DFT results

HSE06 hybrid DFT predicts that HgIn (space group R3̄m) (r²SCAN geometry) has a ballistic-limit conductance per cross-sectional area, current crossing the (0001) plane of 0.985 ×10¹⁵ S/m², a ballistic-limit conductance per cross-sectional area, current crossing the (101̄0) plane of 0.899 ×10¹⁵ S/m², a ballistic-limit conductance per cross-sectional area, current crossing the (112̄0) plane of 0.878 ×10¹⁵ S/m² and a ballistic-limit conductance per cross-sectional area, current crossing the (101̄1) plane of 0.908 ×10¹⁵ S/m².
HSE06 hybrid DFT predicts that Re replacing Si in 3C-SiC has a distance between Re and its nearest neighbor C in the +2 charge state of 1.93 Å, a Re off-site displacement, q = +2 of 0.00 Å, a distance between Re and its nearest neighbor C in the 0 charge state of 1.97 Å and a Re off-site displacement, q = 0 of 0.08 Å.
r²SCAN ΔSCF on HSE06 geometries gives a Ga atom (bonded to 1 H at 1.83 Å and 4 N at 1.98 to 2.03 Å; bonded to the added H; 6.1 Å into the Al0.25Ga0.75N from the interface at the N face (000-1) of GaN) at interstitial H (charge -1; 5.4 Å into the Al0.25Ga0.75N from the interface at the N face (000-1) of GaN) in a stack of pseudomorphic Al0.25Ga0.75N on GaN(0001) (remark: atoms' shifts narrowly missed their lab check; one small model of the interface; the alloy is an ordered stand-in) a change in the same atom's Ga 2p binding energy on introducing the defect of -0.73 eV.
r²SCAN-D4//ωB97X-D3(BJ) gives the gas-phase dissociative electron attachment e⁻ + Si(nBu)F2 → Si(nBu)F + F⁻ (remark: not checked against measurements) a thermodynamic threshold energy at 0 K of 2.19 eV.